Computed values

With HSE06@PBE, we obtain for TlSe-type TlInS2(100) (#140) (7.7 Å thick) an ionization potential of 6.60 eV.